Computed values

Q: What does HISS give for the (001) surface of ZrS2 (Fd-3m) (7.7 Å film)?
A: The electron affinity is 4.88 eV.